compound; symmetry; system; theory; remark; result
Ga2Al5As2Sb5; R3m; -; r2SCAN meta-GGA; -; calculated direct band gap 0.673 eV
Cu2CdO4; I41/a; +3% biaxial strain in the (001) plane; HSE06 hybrid DFT; doubtful: two programs disagree under PBEsol; calculated band gap 1.79 eV
Co6 Ta1 W1; Pmm2, No. 25; -1% biaxial strain parallel to (001); HSE06 hybrid DFT; -; calculated band gap 0.00 eV
HfO2; Pbcn; +1.5% uniaxial strain along [001], other dimensions held; GLLB-SC; -; harmonic mean of the directional hole effective masses 2.707 mₑ
NaMgSbI6; P312; -; r2SCAN meta-GGA; -; V/N 39.3 Å^3/atom
Ag1 O5 Se2; C2/c, No. 15; (001) in-plane biaxial strain of -4.5%, no out-of-plane cell relaxation; M06-SX; -; calculated band gap 0.00 eV
SnGe4Si7; Cm; -3% biaxial strain in the (010) plane; r2SCAN meta-GGA; -; V/N 21.1 Å^3/atom
Co1 Fe1 Mn2 N4; I-4, No. 82; -; SevenNet-0 (machine-learned potential); -; K_0 243 GPa